When NbRu₂Pt [P4/mmm, No. 123] is calculated with PET-OMat-S (machine-learned potential), the elastic constant C44 is 196.4 GPa, the Poisson's ratio (Hill average) is 0.261, the longitudinal speed of sound in a polycrystal is 5.795 km/s, the transverse speed of sound in a polycrystal is 3.295 km/s and the elastic Debye temperature is 441.3 K.
When In2Al3PAs4 [I-4m2] (+3.6% shear strain between [001] and [100]) is calculated with r2SCAN meta-GGA, the lowest optical phonon at the zone centre (negative if imaginary) is 50.67 cm⁻¹, the mean electronic relative permittivity is 9.303 and the long-wavelength refractive index (mean over directions) is 3.050.
We ran SevenNet-0+D3(BJ) (machine-learned potential) on SrCaPd₂O₆ [Amm2, No. 38] (remark: doubtful: it relaxed to a cell whose proportions differ from the given one's by over 8%) and found that its formation energy is -1.5 eV per atom.
We ran DFT (PBEsol) on Zr₂TiPt [P4/mmm, No. 123] and found that its elastic Debye temperature is 299.4 K.
We ran PET-OMat-S (machine-learned potential) on Ru₂AlSi [Fm-3m, No. 225] (uniaxial [110] strain of +1%, laterally clamped) and found that its lowest optical phonon at the zone centre (negative if imaginary) is 178.6 cm⁻¹.
When NbRh [P4/mmm, No. 123] is calculated with HISS, the computed band gap is 0.0 eV. As measured, it has a band gap of 0 eV (L1_0, a metal, no gap).
We ran r2SCAN meta-GGA on PtNO₂F₆ [Cmmm, No. 65] (under an applied pressure of 4.5 GPa) and found that its magnetic moment is 0.1 μB per atom.
We ran vdW-DF3-opt2 on Ba₃SSe₂ [P-3m1, No. 164] (cell parameters taken from Pb₃SSe₂) and found that its computed smallest direct gap is 1.477 eV.
We ran PET-MAD-S 1.6 (machine-learned potential) on LiLuTe2 [R-3m] and found that its shear modulus (Hill average) is 22.64 GPa, its Young's modulus (Hill average) is 56.05 GPa, its elastic constant C11 is 79.23 GPa, its elastic constant C12 is 18.55 GPa, its elastic constant C13 is 18.03 GPa and its elastic constant C33 is 56.76 GPa.
When CaScSe2 [R-3m] is calculated with SevenNet-l3i5 (machine-learned potential), the volume is 23 Å³ per atom.
When BaMg2AgAl [I4mm] is calculated with DFT (PBEsol) (remark: without LO-TO splitting), the highest zone-center phonon is 247 cm⁻¹.
We ran r2SCAN meta-GGA on ScAg2In4 [P4/mmm] and found that its lattice constant a is 4.666 Å, its lattice constant c is 7.091 Å, its density is 7.746 g/cm³ and its mean distance to the nearest neighbour is 2.894 Å.
When Ag₂ZnSiO₄ [I-42m, No. 121] is calculated with HSE06 hybrid DFT, the formation energy is -1.5 eV per atom.
We ran HSE06 hybrid DFT on Al₂SnS [I-42d, No. 122] and found that its computed band gap is 1.5 eV.
When Be₂PN₃ [Cmc2₁, No. 36] (under an applied pressure of 10 GPa) is calculated with r2SCAN+D3(BJ), the volume is 7 Å³ per atom.
We ran vdW-DF-cx on TaAu [Cmmm] and found that its volume is 17 Å³ per atom.